Computed values

crystal; space group; functional; result
In₇YSb₂₄S₄₈; Cm; HSE06+D3; volume per atom 24.5 Å³/atom
AgAuS2; C2/m; vdW-DF3-opt2; formation energy -0.08 eV atom⁻¹